DFT results

Q: What does RPBE give for Ru diffusion along the Σ5 (210)[001] symmetric tilt grain boundary in fcc Ir (remark: the same calculation in r2SCAN missed its lab check)?
A: The total activation energy for diffusion along [001] is 2.63 eV and the total activation energy for diffusion along [1-20] is 3.00 eV.